First-principles data

Zr$_3$GeN (130) (Cmcm, no. 63) by r2SCAN meta-GGA → non-dissociative H$_2$O adsorption energy with the r2SCAN functional -0.92 eV
Ru$_4$ZnP$_2$ (100) (Pnma, no. 62) by r2SCAN meta-GGA → non-dissociative H$_2$O adsorption energy with the r2SCAN functional -0.40 eV
MnRh4In3 (P4/mmm), (100) surface by r2SCAN meta-GGA → non-dissociative H$_2$O adsorption energy with the r2SCAN functional -0.47 eV
CsCl-type ScIr (110) by r2SCAN meta-GGA → non-dissociative H$_2$O adsorption energy with the r2SCAN functional -0.87 eV
Hf$_6$N (11$\bar{2}$2) (P$\bar{3}$1c, no. 163) by r2SCAN meta-GGA → non-dissociative H$_2$O adsorption energy with the r2SCAN functional -1.01 eV
Hf2CoIn (C2/m), (001) surface by r2SCAN meta-GGA → non-dissociative H$_2$O adsorption energy with the r2SCAN functional -0.95 eV
Fe$_2$Ni$_5$Ga (001) (P4/mmm, no. 123) by r2SCAN meta-GGA → non-dissociative H$_2$O adsorption energy with the r2SCAN functional -0.43 eV
Cd2Sn2Sb3As (C2), (11-1) surface by r2SCAN meta-GGA → non-dissociative H$_2$O adsorption energy with the r2SCAN functional -0.58 eV
Dy3Ag6Sn5 (Immm), (011) surface by r2SCAN meta-GGA → non-dissociative H$_2$O adsorption energy with the r2SCAN functional -1.02 eV
ScZrN$_2$ (10$\bar{1}$4) (R$\bar{3}$m, no. 166) by r2SCAN meta-GGA → non-dissociative H$_2$O adsorption energy with the r2SCAN functional -0.63 eV
HfCo$_3$Si$_2$ (100) (C2/m, no. 12) by r2SCAN meta-GGA → non-dissociative H$_2$O adsorption energy with the r2SCAN functional -1.05 eV
HfTi$_3$C$_4$ (31$\bar{1}$) (C2/m, no. 12) by r2SCAN meta-GGA → non-dissociative H$_2$O adsorption energy with the r2SCAN functional -0.79 eV